First-principles data

Task: estimate the r2SCAN result for RuNi (space group R-3m) (+3% biaxial strain in the (0001) plane).
Answer: cell volume per atom 13 Å^3/atom

Q: What does PBE give for In10GaSn (space group C2) (+2.4% biaxial strain in the (001) plane)?
A: The calculated Eg is 0.0 eV.

Q: What does PBE+U give for Na4VFe3O8 (space group C2/m)?
A: The ΔEf is -1.9 eV per atom.

Q: What does PBE give for CdZnSSe (space group P3m1, #156) ((112̄0)-plane biaxial strain: -1.5%)?
A: The hole effective mass mh* harmonically averaged over directions is 0.311 m0, the elastic strain energy is 3.049 meV/atom and the average of the two in-plane principal stresses (tension taken as positive) is -1.349 GPa.

Task: estimate the r2SCAN result for Hg3Sb (space group Fm-3m).
Answer: DOS within ~0.2 eV of EF 0.460 states/eV per atom and average vF 7.763 10⁵ m/s

Q: What does HSE06@PBE give for a 2D sheet of W₃S₄Se₂ (-1.2% in-plane biaxial strain) (remark: doubtful)?
A: The electron affinity is 3.0 eV.

Task: estimate the PBEsol result for LaSc₂S₄Br (space group P4/mmm, #123) ([001], [100] shear strain component = +4.5%) (remark: without LO-TO splitting).
Answer: highest Γ-point phonon frequency 314 cm⁻¹

Q: What does PBEsol give for LiFeS₂O₈ (space group C2/m, #12) ((100)-plane biaxial strain: -1.5%)?
A: The cell volume per atom is 11 Å^3/atom.